Simulation summary

r2SCAN-D4//ωB97X-D3(BJ) gives the abstraction reaction SiH₂(CH₃)₂ + OH → SiH₂(CH₂)(CH₃) + H₂O in the gas phase (remark: the same calculation in ωB97M-V missed its lab check on activation energies) an activation enthalpy at 298 K relative to the separated reactants on the doublet surface of -22.3 kJ/mol.

CCSD(T)//PBE0-D3(BJ) predicts that the gas-phase reaction BiH2(NCO) → BiH + HNCO (remark: not checked against measurements; the products need a change of spin) has a one-step activation enthalpy at 298 K of 153.4 kJ/mol.

ωB97M(2)//PBE0-D3(BJ) predicts that the gas-phase reaction GaCl2(O2CH) → GaHCl2 + CO2 (remark: not checked against measurements) has a one-step activation enthalpy at 298 K of 165.7 kJ/mol.

ωB97M(2)//PBE0-D3(BJ) predicts that the gas-phase reaction MgH2 + H2O → MgH(OH) + H2 (remark: not checked against measurements; the reactants first form a complex; the barrier from the reactants' complex may be much higher) has a single-step enthalpy barrier at 298 K from separated reactants of -34.6 kJ/mol.

PBE0-D3(BJ)//ωB97X-D3(BJ) predicts that the gas-phase silylation TiCpCl3 + SiH4 → Ti(SiH3)Cl3 + CpH (remark: not checked against measurements) has an activation enthalpy ΔH‡ at 298 K for the singlet pathway from isolated reactants of 242.2 kJ/mol.

r2SCAN-D4//ωB97X-D3(BJ) predicts that the gas-phase silylation Sn(CH3)4 + SiH4 → Sn(SiH3)(CH3)3 + CH4 (remark: not checked against measurements) has an activation enthalpy ΔH‡ at 298 K for the singlet pathway from isolated reactants of 246.3 kJ/mol.

CCSD(T)//PBE0-D3(BJ) predicts that the gas-phase reaction SeH(OSiMe3) → Se + SiMe3(OH) (remark: not checked against measurements; the products need a change of spin) has a one-step activation enthalpy at 298 K of 166.6 kJ/mol.

ωB97M(2)//PBE0-D3(BJ) predicts that the gas-phase reaction CoCp2 + NH3 → CoCp(NH2) + CpH (remark: not checked against measurements; the saddle lies below the separated products; a ground state's spin is unsure; the products need a change of spin; the barrier from the reactants' complex may be much higher) has a single-step enthalpy barrier at 298 K from separated reactants of 171.3 kJ/mol.

ωB97M-V//ωB97X-D3(BJ) predicts that the gas-phase reaction Hf(N(CH3)2)3Cp + cyclo[NHSiH2NHSiH2] → Hf(cyclo[NSiH2NHSiH2])(N(CH3)2)2Cp + HN(CH3)2 (second reactant: a molecular model of a silazane ring of two Si; surface modeled: silicon nitride) (remark: not checked against measurements; a structure keeps a stray imaginary mode) has an activation enthalpy ΔH‡ at 298 K for the singlet pathway from isolated reactants of 7.1 kJ/mol.

CCSD(T)//PBE0-D3(BJ) gives the gas-phase reaction Sb(SiMe3)3 + HF → Sb(SiMe3)2F + SiHMe3 (remark: not checked against measurements; the barrier from the reactants' complex may be much higher) a single-step enthalpy barrier at 298 K from separated reactants of 205.5 kJ/mol.

PBE0-D3(BJ) predicts that the gas-phase reaction Ta(iPr)F4 → TaHF4 + propene (remark: not checked against measurements) has a one-step activation enthalpy at 298 K of 138.8 kJ/mol and a ΔS‡ (298 K, 1 bar), one step of -19 J/(mol K).

PBE0-D3(BJ) predicts that the gas-phase reaction Ti(NHMe)(OMe)3 → TiH(OMe)3 + HN=CH2 (remark: not checked against measurements; the saddle lies below the separated products) has a one-step activation enthalpy at 298 K of 195.2 kJ/mol and a ΔS‡ (298 K, 1 bar), one step of -37 J/(mol K).

PBE0-D3(BJ) gives the gas-phase reaction SnCl4 + HF → SnFCl3 + HCl (remark: not checked against measurements; the barrier from the reactants' complex may be much higher) a single-step enthalpy barrier at 298 K from separated reactants of 55.5 kJ/mol and an activation entropy ΔS‡ at 298 K and 1 bar, elementary step, referenced to the isolated reactants of -128 J/(mol K).

ωB97M-V//ωB97X-D3(BJ) gives the gas-phase oxidative addition MoCp2 + NH3 → MoH(NH2)Cp2 (remark: this method missed its lab check on activation energies) an activation enthalpy ΔH‡ at 298 K for the singlet pathway from isolated reactants of 74.7 kJ/mol.

PW6B95-D3(BJ)//ωB97X-D3(BJ) predicts that the gas-phase reaction Hf(CH3)2Cp2 + C6H5OH → Hf(OC6H5)(CH3)2Cp + CpH (second reactant: a molecular model of a phenolic hydroxyl; surface modeled: an oxidised carbon mask, or a resist) (remark: not checked against measurements; part of the path wasn't followed, so the barrier may be higher) has an activation enthalpy ΔH‡ at 298 K for the singlet pathway from isolated reactants of 80.1 kJ/mol.

CCSD(T)//PBE0-D3(BJ) gives the gas-phase reaction Rh(EtCp)(cod) → Rh(CH3)(cod) + cyclo[C(CH2)CHCHCHCH] (cod: 1,5-cyclooctadiene) (remark: the same calculation in ωB97M-V missed its lab check on main-group barriers; the saddle lies below the separated products; a bond opens before this saddle, over an unknown barrier) a ΔH‡(298 K), single step of 281.1 kJ/mol.

ωB97M-V//PBE0-D3(BJ) gives the gas-phase reaction HMe-amd → CH3NC(CH3)NCH2 + H2 (HMe-amd: N,N'-dimethylacetamidine) (remark: this method missed its lab check on main-group barriers) a ΔH‡(298 K), single step of 320.1 kJ/mol.

rev-vdW-DF2//PBE0-D3(BJ) gives the gas-phase reaction Hf(CH3O)(MeCp)2(CH3) → Hf(HCHO)(MeCp)2 + CH4 (remark: the same calculation in ωB97M-V missed its lab check on main-group barriers) a ΔH‡(298 K), single step of 133.6 kJ/mol.

ωB97M-V//ωB97X-D3(BJ) predicts that the gas-phase abstraction Ru(C6H6)(chd) + H → Ru(cyclo[CH2CHCHCHCHCH])(C6H6) + H2 (chd: 1,3-cyclohexadiene) (remark: this method missed its lab check on activation energies) has an activation enthalpy at 298 K relative to the separated reactants on the doublet surface of 12.5 kJ/mol.

PBE0-D3(BJ)//ωB97X-D3(BJ) gives the gas-phase reaction of CuCl with HI giving the oxidative-addition product CuHClI (remark: the same calculation in ωB97M-V missed its lab check on activation energies) a transition-state enthalpy relative to the separated reactants at 298 K for the triplet pathway of 196.5 kJ/mol.

ωB97M(2)//PBE0-D3(BJ) gives the gas-phase reaction BCl2(OEt) → BHCl2 + MeCHO (remark: not checked against measurements) a one-step activation enthalpy at 298 K of 239.5 kJ/mol.

PBE0-D3(BJ)//ωB97X-D3(BJ) predicts that the gas-phase formation of Zn(NH₂NH)(CH₃) and CH₄ from Zn(CH₃)₂ and N₂H₄ by protonolysis (remark: the same calculation in ωB97M-V missed its lab check on activation energies) has an activation enthalpy ΔH‡ at 298 K for the singlet pathway from isolated reactants of 93.2 kJ/mol.

r2SCAN-D4//ωB97X-D3(BJ) gives the gas-phase oxidative addition Ir(C2H4)Cp + H2O → IrH(C2H4)Cp(OH) (remark: the same calculation in ωB97M-V missed its lab check on activation energies) an activation enthalpy ΔH‡ at 298 K for the singlet pathway from isolated reactants of -16.1 kJ/mol.

PBE0-D3(BJ) gives the gas-phase reaction SiPh(OMe)3 + NH3 → SiPh(NH2)(OMe)2 + MeOH (remark: not checked against measurements; the barrier from the reactants' complex may be much higher) a single-step enthalpy barrier at 298 K from separated reactants of 108.5 kJ/mol and an activation entropy ΔS‡ at 298 K and 1 bar, elementary step, referenced to the isolated reactants of -177 J/(mol K).

ωB97M(2)//PBE0-D3(BJ) predicts that the gas-phase reaction SiBr2I2 → SiBr2 + I2 (remark: the same calculation in ωB97M-V missed its lab check on main-group barriers) has a ΔH‡(298 K), single step of 325.5 kJ/mol.

ωB97M-V//ωB97X-D3(BJ) gives the abstraction reaction MoO₂Br₂ + CH₃ → MoO₂Br + CH₃Br in the gas phase (remark: this method missed its lab check on activation energies) an activation enthalpy at 298 K relative to the separated reactants on the doublet surface of 44.9 kJ/mol.

PBE0-D3(BJ)//ωB97X-D3(BJ) predicts that the gas-phase ligand exchange CrO2Cl2 + Al(CH3)3 → CrO2(CH3)Cl + Al(CH3)2Cl (remark: not checked against measurements) has an activation enthalpy ΔH‡ at 298 K for the singlet pathway from isolated reactants of -2.6 kJ/mol.

CCSD(T)//ωB97X-D3(BJ) gives the gas-phase formation of SiCl₂(CH₃)₂ and CH₄ from SiCl(CH₃)₃ and HCl by protonolysis (remark: the same calculation in ωB97M-V missed its lab check on activation energies) an activation enthalpy ΔH‡ at 298 K for the singlet pathway from isolated reactants of 162.9 kJ/mol.

RPBE//PBE0-D3(BJ) gives the gas-phase reaction SiI3N(CH3)2 → SiIN(CH3)2 + I2 (remark: the same calculation in ωB97M-V missed its lab check on main-group barriers) a ΔH‡(298 K), single step of 217.0 kJ/mol.

r2SCAN-D4//PBE0-D3(BJ) gives the gas-phase reaction In(OMe)3 + NH3 → In(NH2)(OMe)2 + MeOH (remark: not checked against measurements; the saddle lies below the separated products; the reactants first form a complex; the barrier from the reactants' complex may be much higher) a single-step enthalpy barrier at 298 K from separated reactants of -51.1 kJ/mol.

PBE0-D3(BJ)//ωB97M-V gives the gas-phase reaction RhF3 + NH3 → RhF2(NH2) + HF (remark: not checked against measurements; the saddle lies below the separated products; the reactants first form a complex; the barrier from the reactants' complex may be much higher) a single-step enthalpy barrier at 298 K from separated reactants of -65.8 kJ/mol.

PW6B95-D3(BJ)//ωB97X-D3(BJ) gives the gas-phase reaction MoH2Cp2 + B(OH)(OSiH3)2 → MoH(OB(OSiH3)2)Cp2 + H2 (second reactant: a molecular model of boron's hydroxyl; surface modeled: silica) (remark: not checked against measurements) an activation enthalpy ΔH‡ at 298 K for the singlet pathway from isolated reactants of 161.7 kJ/mol.